Cd on N's site in Ta4N3 (space group I4/mmm) (vacancy-ordered rock-salt structure, the lowest of the inequivalent sites) was studied in r²SCAN, where its Cd Bader charge equals -0.98 e, its Cd magnetic moment equals 0 μ_B, its trace of the relaxation volume tensor equals 18.6 Å³, its shortest cadmium-tantalum distance equals 2.49 angstrom and its shortest cadmium-nitrogen distance equals 3.11 angstrom.
Vacancy-assisted Cd migration in cubic NiSi2 (space group Fm-3m) (on Si's site, paired with a vacancy of Si) was studied in r²SCAN, where its QTAIM (Bader) net atomic charge of Cd at the saddle point equals 0.30 e, its μ(Cd) at the transition state equals 0 μ_B, its relaxation volume ΔV_rel at the transition state equals 0.4 Å³, its minimum Cd-Ni distance at the transition state equals 2.48 angstrom and its minimum Cd-Si distance at the transition state equals 2.69 angstrom.
Within r²SCAN, Cd on Ta's site in TaB2 (space group P6/mmm) is found to have a Cd Bader charge of 0.90 e, a Cd magnetic moment of 0 μ_B, a trace of the relaxation volume tensor of 4.5 Å³, a shortest cadmium-boron distance of 2.47 angstrom and a shortest cadmium-tantalum distance of 3.09 angstrom.
A Cd(Si) center in cubic CoSi2 (space group Fm-3m) was studied in r²SCAN, where its Cd Bader charge equals 0.26 e, its Cd magnetic moment equals 0 μ_B, its trace of the relaxation volume tensor equals 10.0 Å³, its shortest cadmium-cobalt distance equals 2.45 angstrom and its shortest cadmium-silicon distance equals 2.72 angstrom.